At the revPBE level, copper chromite (CuCr$_2$O$_4$) (Imma) (remark: doubtful) shows a N(E) within ~0.4 eV of E$_F$ of 0.564 states/eV per atom.